Computed values

When an O atom (neighbours Zn at 1.95 Å (which has 4 O), Zn at 1.96 Å (4 O), Zn at 1.96 Å (4 O), Zn at 2.01 Å (4 O)) in amorphous In-Zn oxide (In:Zn = 1:5) (defect-free, quenched sample 4) is calculated with r2SCAN meta-GGA (remark: not checked against measurements; a learned potential made the glass), the initial-state O 1s binding-energy shift (relative to its element's mean in the defect-free film) is 0.16 eV. We ran HSE06-D3(BJ)//r²SCAN+rVV10 on the etch step *ZnF + HF(g) → *ZnF-F + H (on 1 O), where F is shared with Zn and Zn (HF splitting its H-F bond) on wurtzite-structure ZnO(0001) fluorinated with 5.6 bridging F/nm² (before the step the site Zn has bonds of 1.93, 1.93 and 1.94 (to O) and 2.07 Å (to F), 1.08 nm² slab cell) (remark: not checked against measurements; other bonds change too; the polar slab has an unscreened field) and found that its energy of the same dissociation (from the separated reactants to its lowest product found, which may be bonded otherwise than in the equation) is -0.82 eV. We ran a collision-limit estimate on CCSD(T)//PBE0-D3(BJ) with Lindemann falloff on the gas-phase reaction HfCpCl3 → HfCl3 + Cp (remark: not checked against measurements) and found that its log10 of an upper bound on the rate constant in s⁻¹ (300 °C, in 100 Pa of N2) is -20.6. We ran PBE0-D3(BJ)/SMD//B3LYP-D4 with no outer waters on the aqueous conversion of [CoI2(H2O)4] (octahedral, quartet) to [CoI2(H2O)2] (tetrahedral, quartet) (balanced by liquid water) (remark: not checked against measurements) and found that its standard Gibbs energy change at 25 °C is -10.2 kJ/mol. When NF3 on the chlorinated monoclinic HfO2(-111) slab, terminal Cl at 2.3 nm⁻² and bridging Cl at 6.9 nm⁻² (not dissociated, surface concentration 0.76E14 cm-2) is calculated with r²SCAN+rVV10, the shortest nonbonded distance from adsorbate N to surface Hf is 3.97 Å and the largest change in F-N bond length on adsorption is -0.006 Å. We ran HSE06 (relaxed in HSE06) on H interstitial in an amorphous In-Mg mixed oxide (In:Mg = 5:1 by moles of metal) (structure 6, 145 atoms per cell, E_F = E_C, μ = ½E(H2)) (remark: a learned potential made the glass; not checked against measurements; the trap may ionise in a larger cell; includes a lasting rearrangement of the glass) and found that its formation energy at the most stable site (charge -1, as a hydroxyl beside two trapped electrons) is 0.34 eV. We ran r²SCAN+rVV10 on rev-vdW-DF2 geometries on an ordered monolayer of the amine C4H11N (R-NH2 → RNH2*, R = butyl) on bare Al(111) (4.84 molecules per nm², 1 per cell) (remark: not checked against measurements) and found that its work function of the uncoated surface is 4.21 eV. We ran r2SCAN meta-GGA on an In atom (bonded to 6 O at 2.03 to 2.54 Å) in amorphous In-Ga-Zn-O (In:Ga:Zn = 3:2:1) (quenched sample no. 7, free of defects) (remark: such values missed their lab check, which had only other elements; a learned potential made the glass; the sign means little, as η is near 1) and found that its quadrupole coupling C_Q of ¹¹⁵In is 178 MHz and its field-gradient asymmetry η is 0.93. When an O atom (neighbours Zn at 1.85 Å (which has 3 O), Zn at 1.98 Å (5 O), In at 2.17 Å (4 O); 2.78 Å from the defect) at an O vacancy holding one H (charge 0; as H on metal; the missing O was bonded to 1 In, 1 Ga and 2 Zn; nearest metals Ga at 1.9 Å, Zn at 2.0 Å, Zn at 2.3 Å, In at 2.8 Å and Ga at 3.6 Å) in amorphous In-Ga-Zn-O (In:Ga:Zn = 1:3:6) is calculated with LAK on r²SCAN geometries (remark: not checked against measurements; a learned potential made the glass; it may ionize in a larger cell; this form is never the stable one in HSE06), the isotropic ¹⁷O hyperfine coupling is -71.2 MHz, the principal ¹⁷O hyperfine value (smallest in size) is -61.4 MHz, the principal ¹⁷O hyperfine value (middle in size) is -61.6 MHz and the principal ¹⁷O hyperfine value (largest in size) is -90.8 MHz. We ran HSE06 hybrid DFT on a Ge dangling bond (backed by two Ge and one Si) with added F near the interface of SiO2 on relaxed Si0.25Ge0.75(001) (0.5 Å into the Si0.25Ge0.75 from interface 2) (remark: one site in one model; the site was built around H, so may be tight; a lower structure may be missing; not checked against measurements) and found that its passivation reaction energy (negative if exothermic) exchanging atoms with F2 molecules (Fermi level at mid-gap of Si0.25Ge0.75) is -3.62 eV and its passivation reaction energy (negative if exothermic) from HF, releasing 1/2 H2 (Fermi level at mid-gap of Si0.25Ge0.75) is -0.72 eV. We ran PBEsol on rescaled r²SCAN geometries on a free-standing 0.7 nm thick (110) film of columbium (Nb) (space group Im-3m) (slab of 3 atomic layers, ordered O adlayer (6.4 atoms/nm²) on the top surface) (remark: this method missed its lab check on elements' work functions) and found that its work function (mean of the top and bottom faces) is 4.73 eV. When SiI2 on Mo3Si(110) with Si termination and an N precoverage of 14.8 per nm² (cell cross-section 1.35 nm^2) is calculated with r²SCAN+rVV10//rev-vdW-DF2 (remark: the same calculation in rev-vdW-DF2 missed its lab check on clean surfaces; the surface itself rearranges; the layer rearranges into a lower form than its reference; an adsorbed state may be short-lived; the layer has a lower arrangement that the search missed; may include a further rebuilding of the surface), the change in adsorption energy from the clean surface (positive if weaker) is 2.12 eV. We ran r²SCAN+rVV10 on polar o-Hf0.5Zr0.5O2 with 12.5% of the cations replaced by Ce ((111) film, ε_xx = ε_yy = 0%, single SQS cell (Hf14Zr14Ce4O64), lowest unconstrained switching pathway found, 32 f.u. switched) and found that its volume per cation site (at the transition state) is 34.51 Å³ and its calculated band gap (at the transition state) is 2.46 eV. When an In atom (neighbours O at 2.16, 2.17, 2.18, 2.19, 2.24 and 2.27 Å; nearest metal In at 3.01 Å) in amorphous In-Zn oxide (In:Zn = 5:1) (defect-free, quenched sample 3) is calculated with r2SCAN meta-GGA (remark: not checked against measurements; a learned potential made the glass), the initial-state In 1s binding-energy shift (relative to its element's mean in the defect-free film) is -0.13 eV. We ran rev-vdW-DF2 on *SiH3N(CH3)2 → *SiH2N(CH3)2 + *H on the Si/Ti-terminated Ti5Si3(0001) facet (remark: this method missed its lab check; the program warned about an electronic state; it probably has a faster way to split) and found that its activation barrier from the adsorbed reactant is 0.34 eV and its energy of the transition state relative to the gas-phase reactant is -2.71 eV. When the reaction Ni(CH3N(CH3)CH2C(CH3)O)(dmap)* → Ni(dmap)* + CH3N(CH3)CH2C(CH3)O* on Ni/Si-terminated NiSi(010) (axes b < a < c) (dmap: 1-dimethylamino-2-propoxide) is calculated with optB88-vdW//rev-vdW-DF2 (remark: this method puts whole depositions too far uphill), the reaction energy (each species adsorbed separately) is -2.10 eV. We ran RPBE//r²SCAN+rVV10 on the etch step *TiF + *O + HF(g) + HF(g) → *TiF-F + *O-H + HF(g) (HF splitting its H-F bond over TiF and O, with a second HF as the proton's relay) on fluorinated anatase TiO2(001) with 4.7 terminal F per nm² (1.28 nm^2 surface supercell) (remark: not checked against measurements; a higher saddle may lie on the way; the saddle covers only a later part of the step; the saddle covers only part of the step) and found that its reverse barrier (from an intermediate) is 0.49 eV. We ran DFT-LDA on polar orthorhombic (Pca21) Hf0.5Zr0.5O2 with Sr on 6.25% of the cation sites and W on 6.25% of the cation sites (zero stress, one Hf14Zr14Sr2W2O64 special quasirandom structure (SQS)) (remark: not checked against measurements) and found that its mean optical permittivity is 5.43. When the reaction Ni(Me-amd)2* → Ni(Me-amd)* + Me-amd* on Al-terminated Ni2Al3(10-11) (Me-amd: N,N'-dimethylacetamidinate) is calculated with r²SCAN+rVV10//rev-vdW-DF2 (remark: this method puts whole depositions too far uphill), the reaction energy (each species adsorbed separately) is -1.14 eV. We ran DFT-LDA on monoclinic HfO2, space group P21/c, with Ba on 3.12% and W on 3.12% of cation sites (zero stress, one Hf30BaWO64 special quasirandom structure (SQS)) (remark: not checked against measurements) and found that its mean optical permittivity is 5.12. We ran LDA on r²SCAN+rVV10 geometries on a free-standing (111) film of 6 cation layers cut from polar orthorhombic (Pca21) ZrO2 (polar axis c, 1×2 cell, with 2 × (OH⁻ added on the positive face and H⁺ added on the negative face), doped with 2 Y for Zr and 1 O vacancy per 92 Å² cell, dopants in the outermost cation layer at the polarization's positive face) (remark: not checked against measurements; sensitive to the arrangement of H) and found that its change on doping in the vacuum-level step (polarization's positive face minus polarization's negative face) is 0.01 eV. We ran HISS on a substitutional phosphorus impurity at the germanium site (PGe) in α-quartz germanium(IV) oxide (space group P3_121) (spin magnetic moments of 1 and 0 μB in charge states 0 and -1, respectively) (remark: one charge is never the lowest (negative U); such values missed their lab check) and found that its vertical emission energy if radiative (electron capture at charge 0) is 0.41 eV, its vertical photoionization energy (electron release from charge -1) is 3.23 eV, its vertical emission energy if radiative (hole capture at charge -1) is 3.68 eV and its vertical photoionization energy (hole release from charge 0) is 6.50 eV. We ran a mean-field microkinetic model on r²SCAN+rVV10//rev-vdW-DF2 (worse than guessing on published processes) on thermal atomic layer deposition of ruthenium on Ru(10-15) from Ru(Me-amd)2(CO)2, O3 and H2 dosed in that order (doses: 10 Pa for 2 s then 100 Pa for 10 s then 100 Pa for 10 s, with 5 s purges, Me-amd: N,N'-dimethylacetamidinate) (remark: this model missed its lab check; every site acts as a step edge in the model; the precursor already loosens a ligand as it lands; the model has no sink for the precursor's carbon, so any that stays limits growth) and found that its lowest temperature of the ALD window (scanned from 50 to 400 °C) is 150 °C. We ran DFT (PBEsol) on the band of the antisymmetric Si-C stretch of C bonded to four Si (mixed with the Si-Cl stretch of Cl bonded to Si; the lower in wavenumber of 2 such; one mode per cell) at the reacting site after the step SiH2Cl2(g) → SiH2Cl* + Cl* (at the two atoms of one dimer (bare Si and bare C)) on otherwise H-terminated Si(001)-2×1 (supercell cross-section 2.4 nm²) (remark: the product may have lower forms) and found that its harmonic wavenumber is 584 cm-1.